Computed values

formula & space group & case & expt. & functional & remark & result \\
\hline
trigonal ordered AlTe$_{0.5}$Se$_{0.25}$S$_{0.25}$ & P3m1 & 1 GPa & - & PBE+D3(BJ) & doubtful & mean electronic relative permittivity 8.049 \\
B1 CsCl & - & - & refractive index = 1.534 (B1, at 589 nm, high-temperature form); CsCl (phase not stated): electronic permittivity = 2.6 (square of refractive index, labelled sodium D line) & PBE+D3(BJ) & - & mean electronic relative permittivity 2.424; long-wavelength refractive index (mean over directions) 1.557; birefringence (extraordinary less ordinary index) 0.000 \\
trigonal indium aluminum nitride (InAl$_2$N$_3$) & P3m1 & (0001)-plane biaxial strain: -3% & - & PBEsol & doubtful & mean electronic relative permittivity 5.779 \\
Cd2ZnS2Se & P3m1 & +2.4% uniaxial strain along [11-20] & - & PBE & doubtful & mean electronic relative permittivity 6.744; long-wavelength refractive index (mean over directions) 2.597 \\